DFT results

Formula & System & Theory & Remark & BE(Ru 3d5/2) relative to the Fermi edge with single-line experimental calibration [eV] & Ru 3d5/2 CLS relative to the substrate component [eV] \\
\hline
Ru(0001) slab with H adatoms in threefold fcc sites at full monolayer coverage & surface Ru atom (bonded to H and 12 Ru; 2.1 Å below the adsorbate-free surface's top heavy atom; one of 3 alike) beside reacted SiI4 (split into I3Si (on Ru) and I (on Ru)), adsorbed at a surface density of 0.99 × 10¹⁴ per cm² & PBEsol ΔSCF on r²SCAN+rVV10 geometries & its lab check passed, but had no case like this; other products may be lower & 280.05 & 0.05 \\